DFT results

* GaSb (F-43m) with Cd on 6.25% of the Ga sites (1.1×10²¹ cm⁻³), periodic array of neutral dopants, at the undoped r2SCAN+rVV10 lattice, site symmetry -43m: r2SCAN (remark: not checked against measurements) mean nearest-neighbour distance of cadmium 2.735 Å, deviation of the cadmium position from the ideal site 0.00 Å, mean NN distance dNN of the replaced atom (undoped host) 2.643 Å